Simulation summary

| compound | symmetry | system | method | result |
|---|---|---|---|---|
| CsBi$_2$ | Fd-3m | - | GGA-PBEsol | volume 37.3 Å3/atom |
| NbHfC$_2$ | R-3m | - | GGA-PBE | density of electronic states g(E) within roughly 0.2 eV on either side of the Fermi level 0.321 states/eV per atom; average band velocity magnitude at E$_F$ 6.315 10⁵ m/s |
| half-Heusler LiMgAs | - | -0.75% uniaxial strain along [001] | PBE+D2 | volume 19.1 Å3/atom |
| GeHfO$_3$ | Amm2 | at 3 GPa | GGA-PBE | lattice constant a 4.017 Å; b lattice parameter 5.777 Å; lattice parameter c 6.018 Å; theoretical density 7.113 g/cm³; mean nearest-neighbour distance 1.966 Å; shortest O nearest-neighbour distance 1.918 Å |